Simulation summary

CaRuPd2Ga4 (R-3m), neutral Ca vacancy, 32-atom cell, from the pure elements
functional: DFT (PBEsol)
ΔEf: 3.00 eV

TaSn3S6Se2, neutral Sn vacancy (next to 6 S) in a sheet, 36-atom cell, from the pure elements
functional: DFT (PBEsol)
ΔEf: 3.42 eV

SnSTe (I41md), neutral S vacancy, 24-atom cell, from the pure elements
functional: PET-MAD-S 1.6 (machine-learned potential)
remark: doubtful: the cells may differ in a second way, such as a distortion that only some of them made, so their differences needn't come from the stated change
ΔEf: 1.45 eV

LaRuCoB2 (I-4m2), neutral La-on-Co antisite, 25-atom cell, from the pure elements
functional: DFT (PBEsol)
ΔEf: 5.05 eV

Ga3B5N4As4 (Cm), neutral Ga_{As} center (site 4 of 4), 32-atom supercell, referenced to the pure elements
functional: DFT-LDA
remark: doubtful: it includes the strain energy of another functional's geometry
ΔEf: -0.21 eV

Li2SrSe2 (P-3m1), neutral V_{Se} center, 30-atom supercell, referenced to the pure elements
functional: r2SCAN meta-GGA
ΔEf: 5.18 eV

Cd2Zn3Te5 (Cm), neutral V_{Te} center (site 5 of 5), 30-atom supercell, referenced to the pure elements
functional: DFT (PBEsol)
ΔEf: 2.35 eV

Ba2MgGa3Al4 (P-4m2), neutral V_{Ga} center (5-fold site), 30-atom supercell, referenced to the pure elements
functional: r2SCAN meta-GGA
ΔEf: 2.12 eV

WMoRu6 (P-3m1), neutral Mo_{Ru} center (next to 3 Mo, 8 Ru and 1 W), 48-atom supercell, referenced to the pure elements
functional: HSE06 hybrid DFT
remark: doubtful: it includes the strain energy of another functional's geometry
ΔEf: 0.46 eV

SrMg2Ti2O7 (Imm2), neutral V_{O} center (next to 1 Mg and 2 Ti), 24-atom supercell, referenced to the pure elements
functional: r²SCAN+D3(BJ)
ΔEf: 6.15 eV

Cs2NbCl4I2 (I4/mmm), neutral V_{Nb} center, 36-atom supercell, referenced to the pure elements
functional: PET-MAD-S 1.6 (machine-learned potential)
ΔEf: 5.35 eV

Cd3HgTe4 (Pmm2), neutral V_{Te} center (next to 2 Cd and 2 Hg), 32-atom supercell, referenced to the pure elements
functional: HSE06 hybrid DFT
ΔEf: 2.16 eV

MgCuSb (Cmc21), neutral Li_{i} center, 24-atom supercell, referenced to the pure elements
functional: DFT (PBEsol)
ΔEf: 0.22 eV

Ti7Al (Fm-3m), neutral V_{Ti} center (next to 12 Ti), Al-rich case, periodic cell with 32 atoms
functional: r2SCAN meta-GGA
ΔEf: 1.78 eV

CaYCu2Ge2 (P-3m1), neutral Cu vacancy, 24-atom cell, from the pure elements
functional: HSE06 hybrid DFT
remark: doubtful: it includes the strain energy of another functional's geometry
ΔEf: 1.11 eV

NbWS3Se (P3m1), neutral V_{Se} center (site 1 of 2), 48-atom supercell, referenced to the pure elements
functional: DFT-LDA
remark: doubtful: it includes the strain energy of another functional's geometry
ΔEf: 3.43 eV

CoAl3 (P42/mnm), neutral Al_{Co} center, Al-rich case, periodic cell with 32 atoms
functional: r2SCAN meta-GGA
ΔEf: 1.98 eV

Hf2S3Te, neutral Te_{S} center (site 3 of 3) in a sheet, 36-atom supercell, referenced to the pure elements
functional: optB88-vdW
remark: doubtful: it includes the strain energy of another functional's geometry
ΔEf: 1.45 eV

Sc2Bi3SbTe9 (P1), neutral Sb_{Bi} center (site 3 of 3), 30-atom supercell, referenced to the pure elements
functional: PET-MAD-S 1.6+D3(BJ) (machine-learned potential)
ΔEf: 0.29 eV

HfSn3S7Se (Cm), neutral Se_{Sn} center (next to 5 S and 1 Se), 24-atom supercell, referenced to the pure elements
functional: PET-OMAD-S+D3(BJ) (machine-learned potential)
ΔEf: 1.95 eV

Zn4STe3 (Amm2), neutral Te_{i} center, 32-atom supercell, referenced to the pure elements
functional: r²SCAN+D4
remark: doubtful: it includes the strain energy of another functional's geometry
ΔEf: 1.61 eV

Ca2MgPd3Sb4 (P-4m2), neutral V_{Sb} center (site 1 of 3), 30-atom supercell, referenced to the pure elements
functional: HSE06 hybrid DFT
remark: doubtful: it includes the strain energy of another functional's geometry
ΔEf: 0.85 eV

LaOH (F-43m), neutral Li interstitial, 24-atom cell, from the pure elements
functional: MACE-MPA-0 (machine-learned potential)
ΔEf: 1.12 eV

Sr3Ag2Ga7 (C2/m), neutral V_{Ga} center (site 1 of 3), 36-atom supercell, referenced to the pure elements
functional: AM05
remark: doubtful: it includes the strain energy of another functional's geometry
ΔEf: 1.46 eV

Ti4Co3 (R-3), neutral V_{Ti} center (next to 6 Co and 2 Ti), Ti-rich case, periodic cell with 28 atoms
functional: DFT (PBEsol)
ΔEf: 1.14 eV

Au8Al (C2/m), neutral V_{Au} center (site 1 of 3), Au-rich case, periodic cell with 27 atoms
functional: HSE06 hybrid DFT
remark: doubtful: it includes the strain energy of another functional's geometry
ΔEf: 0.32 eV

Na3AuIn2 (Fd-3m), neutral In_{Au} center, 24-atom supercell, referenced to the pure elements
functional: DFT (PBEsol)
ΔEf: 0.79 eV

Y2Pt5Cu5 (Pmmm), neutral Pt_{Y} center (6-fold site), 24-atom supercell, referenced to the pure elements
functional: DFT (PBEsol)
ΔEf: 3.65 eV

InAl3AsSb3 (Amm2), neutral V_{Al} center (next to 1 As and 3 Sb), 32-atom supercell, referenced to the pure elements
functional: HSE06 hybrid DFT
remark: doubtful: it includes the strain energy of another functional's geometry
ΔEf: 3.69 eV

InAs (P42/mnm), neutral V_{In} center, In-rich case, periodic cell with 32 atoms
functional: HSE06 hybrid DFT
remark: doubtful: it includes the strain energy of another functional's geometry
ΔEf: 4.46 eV

Zr2Ti2CrN5 (R3m), neutral Ti-on-Zr antisite (site 2 of 2), 40-atom cell, from the pure elements
functional: r2SCAN meta-GGA
ΔEf: -0.06 eV

Na3Ca3AlSb4 (P63mc), neutral H_{i} center, 44-atom supercell, referenced to the pure elements
functional: DFT (PBEsol)
remark: doubtful
ΔEf: 0.97 eV